Computed values

At the HSE06 hybrid DFT level, Sc replacing Si complexed with a Si-on-C antisite defect in 4H-SiC shows an E_b (positive if bound) for Fermi energy at mid-gap of -0.26 eV, an E_b (positive if bound) for Fermi energy at the conduction band edge of -0.26 eV and an E_b (positive if bound) for neutral defects of 0.69 eV.